First-principles data

We ran HSE06 hybrid DFT on the (101) surface of Sr3Ti2O6 (I4/mmm) (3.8 Å film) (remark: doubtful: it includes the strain energy of another functional's geometry) and found that its surface energy is 0.9 J/m2.
We ran HSEsol on SnHgS2 (11-20) (P-3m1) (10.9 Å thin film) (remark: doubtful: it includes the strain energy of another functional's geometry) and found that its surface energy is 0.3 J/m2.